Computed values

PW91 predicts that SnLi₂BaSe₄ [I4̄2m, No. 121] has an average electron effective mass of 0.47 m₀.